Computed values

ωB97X-D3(BJ) predicts that the gas-phase formation of GeHF₃ and H₂ from GeH₂F₂ and HF by protonolysis has a distance between the Ge and H atoms of the reacting bond in the first reactant of 1.53 Å, a Mayer bond order (MBO) of the reactive Ge–H bond in the first reactant of 0.93, a Hirshfeld charge q_Ge in reactant 1 of 0.55 e, a d(H–F) of the reacting bond in the second reactant of 0.93 Å and a Mayer bond order (MBO) of the reactive H–F bond in the second reactant of 0.97.

B3LYP-D4/C-PCM predicts that the transition state in the aqueous oxidation of the Ge-H bond of GeH(SiH3)2-H (a cluster model of SiGe) by peracetic acid with HF (3 further explicit waters, etchant at 1 mol/L, its parts already together, one-step oxidation; at this point: Ge-O forms, H-O forms, Ge-H breaks, O-O breaks and 2 H transfers) has a Ge(central)–H(leaving) bond length of 1.637 Å, a magnitude of the imaginary wavenumber of 809 1/cm, a d(Ge–O) of the forming bond of 2.970 Å and an angle between the forming bond and the leaving-group bond of 11 degrees.